DFT results

[r²SCAN+SOC] RhRuMgSi (110) surface (space group F-43m), 8.4-Å-thick slab (remark: doubtful): D(E) averaged from about 0.2 eV below to about 0.2 eV above EF = 0.514 states/eV per atom
[r²SCAN] InCu3Au (001) surface (space group Imma), 6.4-Å-thick slab: D(E) averaged from about 0.2 eV below to about 0.2 eV above EF = 0.289 states/eV per atom
[r²SCAN+D3(BJ)-ATM] V2TiSi6 (001) surface (space group C222), 19.1-Å-thick slab: D(E) averaged from about 0.2 eV below to about 0.2 eV above EF = 0.486 states/eV per atom
[GGA-PBEsol] Mn2ZrB2 (100) surface (space group I4/mmm), 10.1-Å-thick slab: D(E) averaged from about 0.2 eV below to about 0.2 eV above EF = 0.734 states/eV per atom, spin polarization near the Fermi level = 24.47 %, largest local spin magnetic moment μ_spin = 2.520 Bohr magnetons
[BLYP] Zn2Ca3Sr (space group P4mm): D(E) averaged from about 0.2 eV below to about 0.2 eV above EF = 0.728 states/eV per atom
[GGA-PBEsol] HfRuSi (space group Pnma), (010) surface, 4.0 Å film: D(E) averaged from about 0.2 eV below to about 0.2 eV above EF = 0.974 states/eV per atom
[HSE] Fe2CaSiP, (100)-cut slab, ~8 Å thick, outermost Ca replaced by Y (remark: doubtful: the cells may differ in a second way, such as a distortion that only some of them made, so their differences needn't come from the stated change): D(E) averaged from about 0.2 eV below to about 0.2 eV above EF = 0.189 states/eV per atom, spin polarization near the Fermi level = 39.16 %, largest local spin magnetic moment μ_spin = 2.627 Bohr magnetons
[HSE03] TiMoSe4 (space group C2/m), sheet, 2 layers: D(E) averaged from about 0.2 eV below to about 0.2 eV above EF = 0.377 states/eV per atom
[DFT-LDA] Al2Cu2Ag (100) surface (space group P4/mbm), 10.7-Å-thick slab: D(E) averaged from about 0.2 eV below to about 0.2 eV above EF = 0.239 states/eV per atom
[r²SCAN+SOC] Zr4TaN4 (space group I4/m), (001) surface, 6.9 Å film: D(E) averaged from about 0.2 eV below to about 0.2 eV above EF = 0.465 states/eV per atom
[GGA-PBEsol] W2Ta (001) surface (space group C2/m), 6.1-Å-thick slab: D(E) averaged from about 0.2 eV below to about 0.2 eV above EF = 0.793 states/eV per atom
[rVV10] manganese ditelluride (MnTe2) (space group P-3m1), two-dimensional structure, 3L: D(E) averaged from about 0.2 eV below to about 0.2 eV above EF = 0.613 states/eV per atom, spin polarization near the Fermi level = 9.04 %, largest local spin magnetic moment μ_spin = 3.197 Bohr magnetons, magnetocrystalline anisotropy energy per unit film area (positive for an easy axis) = 6.826 mJ/m², atomic orbital magnetic moment (most magnetic element) = 0.074 Bohr magnetons
[GGA-PBEsol] Zn3Ag4Zr2 (space group Fmmm): D(E) averaged from about 0.2 eV below to about 0.2 eV above EF = 0.407 states/eV per atom
[GGA-PBEsol] Al4FeSc2Ge2 (100) surface (space group I4/mmm), 4.0-Å-thick slab: D(E) averaged from about 0.2 eV below to about 0.2 eV above EF = 0.630 states/eV per atom, spin polarization near the Fermi level = 4.59 %, largest local spin magnetic moment μ_spin = 1.436 Bohr magnetons
[r²SCAN+rVV10+SOC] brucite-type H2CoO2: D(E) averaged from about 0.2 eV below to about 0.2 eV above EF = 0.975 states/eV per atom, largest local spin magnetic moment μ_spin = 2.703 Bohr magnetons, highest atom-resolved orbital moment mL in absolute value = 0.460 Bohr magnetons
[r²SCAN] BiPd2Ca2 (space group P4/mbm): D(E) averaged from about 0.2 eV below to about 0.2 eV above EF = 0.391 states/eV per atom
[r²SCAN+D3(BJ)] Mg3Y3Rh2Zn (space group P-62m), (10-10) surface, 6.4 Å film (remark: doubtful): D(E) averaged from about 0.2 eV below to about 0.2 eV above EF = 0.707 states/eV per atom
[BEEF-vdW] Al3Ga2IrSc3, (10-10)-cut slab, approximately 12 Å thick, indexed in the ordered unit cell, with Si on the outermost Ga sites: D(E) averaged from about 0.2 eV below to about 0.2 eV above EF = 0.503 states/eV per atom
[r²SCAN] BiIn3Te4 (100) surface (space group I4/mmm), 15.6-Å-thick slab: D(E) averaged from about 0.2 eV below to about 0.2 eV above EF = 0.514 states/eV per atom
[N12-SX] BiAgBa (space group P-6m2): D(E) averaged from about 0.2 eV below to about 0.2 eV above EF = 0.025 states/eV per atom
[PBEsol+SOC] NpAs (space group Fm-3m), (001) surface, 5.7 Å film: D(E) averaged from about 0.2 eV below to about 0.2 eV above EF = 2.885 states/eV per atom, largest local spin magnetic moment μ_spin = 3.389 Bohr magnetons, highest atom-resolved orbital moment mL in absolute value = 3.458 Bohr magnetons
[r²SCAN] Y2Rh2Zn (space group C2/c), (100) surface, 14.3 Å film: D(E) averaged from about 0.2 eV below to about 0.2 eV above EF = 0.536 states/eV per atom
[GGA-PBEsol] molybdenum hemicarbide (Mo2C), (11-20)-cut slab, thickness: approx. 10 Å: D(E) averaged from about 0.2 eV below to about 0.2 eV above EF = 0.854 states/eV per atom
[GGA-PBEsol] FeMnTa2 (110) surface (space group P4/mmm), 6.4-Å-thick slab: D(E) averaged from about 0.2 eV below to about 0.2 eV above EF = 0.955 states/eV per atom, spin polarization near the Fermi level = -35.33 %, largest local spin magnetic moment μ_spin = 0.740 Bohr magnetons
[HSE03] NiRh8 (110) surface (space group I4/mmm), 5.6-Å-thick slab: D(E) averaged from about 0.2 eV below to about 0.2 eV above EF = 0.865 states/eV per atom
[HSE] PtIrZr2Si2 (010) surface (space group Pmn21), 13.1-Å-thick slab: D(E) averaged from about 0.2 eV below to about 0.2 eV above EF = 0.425 states/eV per atom
[r²SCAN+rVV10+SOC] LaPdSi (space group P63/mmc): D(E) averaged from about 0.2 eV below to about 0.2 eV above EF = 0.810 states/eV per atom
[r²SCAN+D3(BJ)-ATM] V5Si (space group Cmmm): D(E) averaged from about 0.2 eV below to about 0.2 eV above EF = 0.833 states/eV per atom
[rev-vdW-DF2] Ta3GeSi5 (space group C2): D(E) averaged from about 0.2 eV below to about 0.2 eV above EF = 0.333 states/eV per atom
[r²SCAN+SOC] SnIn2Ag2 (101) surface (space group P4/mbm), 6.1-Å-thick slab (remark: doubtful): D(E) averaged from about 0.2 eV below to about 0.2 eV above EF = 0.342 states/eV per atom
[HISS] GaSc4GeC2 (11-20) surface (space group P-6m2), 6.5-Å-thick slab (remark: doubtful): D(E) averaged from about 0.2 eV below to about 0.2 eV above EF = 0.191 states/eV per atom
[r²SCAN-L] Zn3HfMg2, (101)-cut slab, ~12 Å thick ({310} of the parent cubic lattice): D(E) averaged from about 0.2 eV below to about 0.2 eV above EF = 0.517 states/eV per atom